crystal & space group & case & functional & remark & E_f [eV/atom] \\
\hline
Ti₂RuNiGe₂ & Pmn2₁ & - & r²SCAN & - & -0.65 \\
HfTa₂WC₄ & Cm & - & GGA-PBEsol & - & -0.59 \\
AuAg₅ & P4/mmm & - & PET-OMAD-S (machine-learned potential) & - & -0.02 \\
MnCoTe₂ & P4̄m2 & - & rVV10 & doubtful & -0.03 \\
Cs₃RbLi₄Si₂O₈ & P1 & - & GGA-PBEsol & - & -2.27 \\
FePt₄Zn & P4/mmm & - & MACE-MPA-0 (machine-learned potential) & - & -0.32 \\
NiCuS₄ & C2/c & - & rVV10 & - & -0.25 \\
ScAgTe₂ & P4̄2₁m & - & BEEF-vdW & doubtful: it includes the strain energy of another functional's geometry & -0.76 \\
Ga2S2Te & I41md & - & r²SCAN & - & -0.70 \\
LiH₃S₂ & C2/m & - & rev-vdW-DF2 & - & -0.48 \\
ZrHf₂Se & Cmcm & - & GGA-PBEsol & - & -0.69 \\
Zr₄GaC₂P & P6̄m2 & - & mBEEF & doubtful: it includes the strain energy of another functional's geometry & -1.00 \\
BaCaCdAsBi & Cmc21 & - & SevenNet-0 (machine-learned potential) & - & -0.88 \\
Te₅S & P1 & - & LDA & - & 0.02 \\
AgC₂O₂ & P2₁/c & - & LDA & doubtful: it includes the strain energy of another functional's geometry & -0.35 \\
Sc₂SnO₂ & I4/mmm & - & LDA & - & -2.76 \\
Si₂C & P2/m & - & MACE-MPA-0 (machine-learned potential) & - & 0.20 \\
Fe₁₃Ge₃ & Pm3̄m & - & r²SCAN & - & -0.05 \\
Tl₂Pb₂Se₃ & C2/m & - & PET-MAD-S 1.6 (machine-learned potential) & - & -0.58 \\
YScAuAg & F4̄3m & - & r2SCAN+D3(BJ)-ATM & - & -0.60 \\
Sc₅ZrIn₄ & P4/mmm & - & MACE-MPA-0 (machine-learned potential) & doubtful: it relaxed to a cell whose proportions differ from the given one's by over 8% & -0.36 \\
ZrRhGe & Pnma & - & GGA-PBEsol & - & -1.00 \\
Ca12SnSi3O4 & Im-3m & - & GGA-PBEsol & - & -1.59 \\
Zr₈Au & I4/mmm & - & mBEEF & doubtful: it includes the strain energy of another functional's geometry & -0.12 \\
NbRu5Al4 & P4/mmm & - & r2SCAN+D3(BJ)-ATM & - & -0.69 \\
Sc5PSe4 & I4/m & - & HSE & doubtful: it includes the strain energy of another functional's geometry & -1.80 \\
NiCu4Al2 & Cm & - & HSE & doubtful: it includes the strain energy of another functional's geometry & -0.21 \\
Hf₃Te₂ & I4/mmm & nanosheet, number of layers: 1 & vdW-DF3-opt2 & - & -0.52 \\
Y₂Sc₃ & I4/mmm & - & PET-OMAD-S (machine-learned potential) & - & 0.06 \\
RuNi5 & Pmmn & - & r2SCAN+rVV10 & doubtful: it includes the strain energy of another functional's geometry & 0.07 \\
CaIn₂PbBr₆ & R3 & - & HSE & - & -1.29 \\
Cu₂ZnIn₂S₅ & Cm & - & SG4 & doubtful: it includes the strain energy of another functional's geometry & -0.49 \\